Simulation summary

compound; space group; system; method; result
ordered Sn₀.₅Ge₀.₅Se; No. 166; +1% axial strain in the [112̄0] direction; r²SCAN; "c-axis length 40.33 Å; calculated density 5.862 g/cc; average distance from each atom to its closest neighbor 2.892 Å; shortest center-to-vertex distance in the Sn coordination polyhedron 2.975 Å; distance from tin to the furthest atom in its first coordination sphere 2.987 Å; mean transverse normal strain -0.272 %"
Ni₁₂Ag₃Sn; No. 123; -; GGA-PBEsol; "unit-cell parameter a 3.648 Å; c-axis length 14.47 Å; calculated density 9.888 g/cc; average distance from each atom to its closest neighbor 2.564 Å"
In2Ga2SSe3; Pm; -; PET-OMAD-S+D3(BJ) (machine-learned potential); frequency of the lowest Γ-point optical mode (negative values denote imaginary frequencies) 44.84 cm^-1
ordered Cs₂Mg₀.₅Cd₀.₅Sn; No. 12; -; r²SCAN; "calculated density 3.978 g/cc; average distance from each atom to its closest neighbor 3.427 Å; unit-cell parameter a 9.026 Å; b 12.14 Å; c-axis length 6.904 Å; conventional unit cell angle β 90.05 degrees"
Ga2Al2NP3; Cm; -; r²SCAN; average volume per atom 17.5 Å³ per atom
PbMgSn2SeS3; Cm; on the lattice of PbCdSn2SeS3; r²SCAN; harmonic average of the effective mass of holes over crystal directions 0.190 m_0
RbAu₂As; No. 63; -; HSE; computed energy gap 1.52 eV
K₂CdSiTe₄; No. 42; -; DD-PBE0+SOC; computed direct band gap 1.475 eV